Computed values

compound	symmetry	method	result
Hf2Ni3AgAl2	#156	DFT-r2SCAN	average Bader volume of Hf 13.9 Å³; average Bader volume of Ni 18.4 Å³; average Bader volume of Ag 21.6 Å³; average Bader volume of Al 8.4 Å³
Mg3Ni2Sn3	#63	DFT-r2SCAN	imaginary part of the interband dielectric function at 0.5 eV 62; imaginary part of the interband dielectric function at 0.75 eV 33; imaginary part of the interband dielectric function at 1 eV 29; imaginary part of the interband dielectric function at 1.25 eV 26; imaginary part of the interband dielectric function at 1.5 eV 20; imaginary part of the interband dielectric function at 2 eV 19